According to LAK, RbRuS2 (C2/c) has a calculated band gap of 0.0 eV.
According to PBEsol+SOC, InBAsSb (P4/mmm) has a calculated band gap of 0.0 eV.
According to r²SCAN+rVV10, MoMn3Te8 (R-3m) has a density of states within about 0.4 eV of the Fermi level of 0.402 states/eV per atom, a spin polarisation near the Fermi level of 63.68 % and a largest spin moment on one atom of 3.698 μB.
At the HSE06 level, CoCu (Pmma) (P = 20 GPa) shows a density of states within about 0.2 eV of the Fermi level of 0.209 states/eV per atom, a spin polarisation near the Fermi level of 1.24 % and a largest spin moment on one atom of 2.158 μB.